First-principles data

When Pb2Se5 [C2] (level: amset-hse06, length: 12, thickness: 3, oxide: 0.7, gates: 2, supply: 0.6, off: -8) is calculated with DEVSIM and ngspice, from AMSET on HSE06's bands, the ring-oscillator gate delay tpd is 7.7 ps and the ring oscillator energy per stage per cycle is 2.62 fJ.